r²SCAN+rVV10 predicts that a surface O atom (bonded to 3 Al, and to Ta of the adsorbate; level with the adsorbate-free surface's top heavy atom; one of 3 alike) beside intact adsorbed TaCl5 on pristine α-Al2O3(0001) (0.73 nm⁻² coverage) has a min. O-Al bond distance of 1.80 Å, a d_max(O–Al) of 2.03 Å and an oxygen–tantalum bond distance to the adsorbate of 2.17 Å.